{"formula": "Sc₃AlO₆", "sg": "C2/m, No. 12", "case": "Zr_Sc defect (5-fold site), 1/12 substitution", "xc": "r2SCAN", "total spin moment m_s of the cell [μB]": 1, "maximum local spin moment [μB]": 0.328}
{"formula": "SnPbHgO₂Cl₂", "sg": "Cm, No. 8", "xc": "HSE06", "calculated E_g [eV]": 2.85}